bare W(110) slab, S atom (in C6H5S; bonded to C, and to 3 W of the surface) of reacted PhSH (split into C6H5S (on W) and H (on W)), surface concentration Γ = 0.88 nm⁻²
functional: r²SCAN ΔSCF on r²SCAN+rVV10 geometries
remark: not checked against measurements; other products may be lower
core-level S 2p3/2 binding-energy shift (relative to S bonded to H and C in gaseous PhSH, after adding the adsorbate-free surface's work function): -1.46 eV
initial-state part of the S 2p3/2 shift (relative to S bonded to H and C in gaseous PhSH, after adding the adsorbate-free surface's work function): 1.85 eV
final-state (screening) part of the S 2p3/2 shift (relative to S bonded to H and C in gaseous PhSH, after adding the adsorbate-free surface's work function): -3.31 eV